Computed values

r²SCAN run on ZnIn2SeS3 in P1 (remark: signs depend on the cell's orientation) finished: second-order non-linear optical coefficient d14 = 22.8 pm/V, second-order non-linear optical coefficient d23 = 2.31 pm/V, second-order non-linear optical coefficient d32 = 2.03 pm/V, second-order non-linear optical coefficient d12 = 1.87 pm/V, second-order non-linear optical coefficient d11 = 1.72 pm/V, second-order non-linear optical coefficient d22 = 1.29 pm/V